Formula; System; Theory; Shortest distance from the molecule's Cl to the surface's W [Å]; Shortest distance from the molecule's Hf to the surface's W [Å]; Height of the precursor's Hf relative to the undisturbed layer's topmost non-H atom [Å]; Q_Bader(adsorbate) [e]
bare W(110); "HfCl4 adsorbed on a full inhibitor layer of aniline (bound by aniline → C6H6N* + ½ H2; 2.7 per nm²), less one molecule per cell,, 1.48 nm² cell"; r²SCAN+rVV10; 2.59; 2.87; 0.1; -0.73